Simulation summary

At the PBE level, Cd2SSe (No. 6) (-1.5% uniaxial strain along [100], other dimensions held) shows a direction-averaged hole mass mh (harmonic mean) of 0.274 m₀.
At the PBE level, InSc3O6 (No. 146) (remark: doubtful) shows a direction-averaged hole mass mh (harmonic mean) of 2.586 m₀.
According to PBEsol, MgTiO3 (No. 12) (+1% biaxial strain in the (001) plane) has a direction-averaged hole mass mh (harmonic mean) of 2.313 m₀, a strain energy Es of 1.721 meV/atom and an average in-plane normal stress (+ tensile, − compressive) of 2.744 GPa.
According to LDA, rhombohedral BaTiO3 (R3m) (+2.4% biaxial strain in the (0001) plane, other dimensions held) has a direction-averaged hole mass mh (harmonic mean) of 1.305 m₀, a strain energy Es of 15.00 meV/atom and an average in-plane normal stress (+ tensile, − compressive) of 7.954 GPa.
According to LDA+U, α-quartz GeO2 (P3221) (remark: doubtful) has a direction-averaged hole mass mh (harmonic mean) of 7.944 m₀.
According to PBE, tetragonal SrZrO3 (I4/mcm) (-3% uniaxial strain along [110], other dimensions held) (remark: doubtful) has a direction-averaged hole mass mh (harmonic mean) of 0.773 m₀.
At the r²SCAN+rVV10 level, AuCu7O4 (No. 10) shows a direction-averaged hole mass mh (harmonic mean) of 0.384 m₀.
According to GLLB-SC, GaAl2InO6 (No. 146) (+1.5% shear strain between [1-100] and [0001]) (remark: doubtful) has a direction-averaged hole mass mh (harmonic mean) of 2.006 m₀.
According to optB88-vdW, elpasolite Cs2LiYCl6 (+1% uniaxial strain along [110]) (remark: doubtful) has a direction-averaged hole mass mh (harmonic mean) of 1.573 m₀.
At the r²SCAN level, SrCaTi2O6 (No. 107) (remark: doubtful) shows a direction-averaged hole mass mh (harmonic mean) of 1.227 m₀.
At the PBE level, PbTiO3 (No. 221) (on the lattice of PbSnO3) (remark: doubtful) shows a direction-averaged hole mass mh (harmonic mean) of 1.733 m₀.
At the PBE level, SrAl2SnO6 (P-3m1) (remark: doubtful) shows a direction-averaged hole mass mh (harmonic mean) of 3.986 m₀.
At the PBEsol level, MgCd2ZnO4 (No. 156) shows a direction-averaged hole mass mh (harmonic mean) of 0.275 m₀.
According to PBE, LiZnPO4 (I-4) (+1% uniaxial strain along [001]) has a direction-averaged hole mass mh (harmonic mean) of 2.774 m₀.
According to PBEsol, an atomically thin sheet of Ga6TeSe2S3 (-1.6% uniaxial strain along a shortest lattice vector) has a direction-averaged hole mass mh (harmonic mean) of 0.232 m₀, a strain energy Es of 1.807 meV/atom and a uniaxial membrane stress (negative in compression) of -1.121 N/m.
According to r²SCAN, HfGeSi2O8 (No. 156) has a direction-averaged hole mass mh (harmonic mean) of 1.987 m₀.
At the PBEsol+D3(BJ) level, trigonal Se (-2% uniaxial strain along [0001]) shows a direction-averaged hole mass mh (harmonic mean) of 0.223 m₀. In the lab, unstrained Se (trigonal, P3121) shows a hole mass of 1.4 m_e (density-of-states).
At the PBEsol level, monoclinic HfO2 (+3% biaxial strain in the (100) plane) shows a direction-averaged hole mass mh (harmonic mean) of 0.965 m₀.
According to r²SCAN, HgSiO3 (R32) has a direction-averaged hole mass mh (harmonic mean) of 1.151 m₀.
According to r²SCAN, MgCdZn2O4 (No. 25) (-3% biaxial strain in the (100) plane) has a direction-averaged hole mass mh (harmonic mean) of 0.773 m₀.
According to mBJ, B2S2Te (No. 109) has a direction-averaged hole mass mh (harmonic mean) of 0.980 m₀.
According to PBE, Li2CO3 (No. 15) (remark: doubtful) has a direction-averaged hole mass mh (harmonic mean) of 2.456 m₀.
According to PBEsol, anatase-type SnO2 (remark: doubtful) has a direction-averaged hole mass mh (harmonic mean) of 3.224 m₀.
At the vdW-DF-cx level, fluorite MgF2 shows a direction-averaged hole mass mh (harmonic mean) of 2.027 m₀.